Calculated properties

(001) AlSc2N3 surface (I4/mmm), slab thickness = 19.5 Å; PBEsol; theoretical band-gap energy 0.0 eV
CoNiO4 (P2/m); PBEsol; density of states within about 0.2 eV of the Fermi energy 0.513 states/eV per atom; spin polarization around the Fermi energy -67.89 %; maximum spin magnetic moment on a single atom 0.701 μ_B
Au3RbK2Sb2 (R3m); PBEsol; mass per unit volume 6.782 g/cc; mean nearest-neighbour distance 3.030 Å; cell parameter a 6.256 Å; unit-cell edge length c 21.63 Å; average distance from Rb to its 14 nearest neighbors 3.685 Å; average distance from K to its 14 nearest neighbors 3.841 Å
CuAgF4 (P2_1/c), 2D slab, N = 2 layers; PBE+D2 (remark: doubtful: the gap is so narrow that the bands may be crossed or inverted); theoretical smallest valence-to-conduction band gap at the same k-point 0.156 eV
(0001) ilmenite-type SnCaO3 surface, slab thickness = 5.1 Å; PBEsol; E_surf 0.8 J m-2
BaPb (P21/m); PBEsol; cell volume per atom 40 Å³/atom
awaruite (FeNi3), (111) surface plane, slab thickness = 8.2 Å; PBEsol; density of states within about 0.2 eV of the Fermi energy 0.860 states/eV per atom; spin polarization around the Fermi energy -67.91 %; maximum spin magnetic moment on a single atom 2.956 μ_B
hcp Y (P63/mmc), neutral Y interstitial, 36-atom cell, from the pure elements; MEAM (force field); defect formation energy 3.5 eV
CrCsCl3 (C2/m); vdW-DF (remark: not the ground state); maximum spin magnetic moment on a single atom 3.784 μ_B [experiment: CrCsCl3 (phase not stated): ordered moment 3.2 μB (for Cr, neutron diffraction)]
Zr2S3Se (P3m1), neutral vacant S site (site 1 of 3), 24-atom supercell; LDA; density of states within about 0.4 eV of the Fermi energy 0.333 states/eV per atom
Al4As3Sb (Amm2); PBE; cell volume per atom 25 Å³/atom
(100) rutile-type MgF2 surface, slab thickness = 11.7 Å; SevenNet-0 (machine-learned potential); E_surf 0.7 J m-2
H4FeMnO4 (P2/m); HSE06 (remark: not the ground state); maximum spin magnetic moment on a single atom 4.316 μ_B
1T-TiSe2, 2D slab, N = 2 layers; PBEsol; density of states within about 0.2 eV of the Fermi energy 0.284 states/eV per atom
Cs2S3 (Cmc21), (100) surface, 7.6 Å film; PBEsol; EA 2.6 eV
SnSiGe2 (Pmn2_1), neutral vacant Sn site, 32-atom supercell; r²SCAN; density of states within about 0.4 eV of the Fermi energy 0.201 states/eV per atom
(11-20) SnMgN2 surface (R3m), slab thickness = 3.4 Å; PBE+D3(BJ); ionization potential 5.3 eV
Hf4C3N (Pm-3m), Y substituting for Hf (next to 4 C and 2 N), 6.25% Y; PBEsol; density of states within about 0.4 eV of the Fermi energy 0.186 states/eV per atom
WC-type TaC (P-6m2), neutral interstitial H atom, 36-atom supercell; LDA; density of states within about 0.4 eV of the Fermi energy 0.660 states/eV per atom
PdPtGeSi (P2_1/m), Bi atom occupying a Ge lattice site, 1-in-8 replacement; r²SCAN (remark: doubtful: it includes the strain energy of another functional's geometry); substitutional energy 1.2 eV
Nb3CN2 (Immm), (010) surface, 6.6 Å film; PBE; mean nearest-neighbour distance 2.140 Å; separation of the film's two opposite outermost atomic planes 4.701 Å; min. internuclear distance 2.063 Å
(11-20) CdPbSSe surface (R3m), slab thickness = 4.0 Å; r²SCAN; E_surf 0.2 J m-2
TiHfGeSi3 (C2); PBEsol; E_f -0.6 eV atom⁻¹
ScAlN2 (R-3m), (10-10) surface, 5.3 Å film; PET-MAD-S 1.6 (machine-learned potential); E_surf 3.3 J m-2